- Co impurity at the (21-31) twin boundary of hcp Ru, one solute per 0.93 nm² of GB, occupying the Ru site that is most compressed: r²SCAN (remark: this method missed its lab check) solute segregation energy, referenced to a substitutional site in bulk Ru (negative values favour segregation) -0.29 eV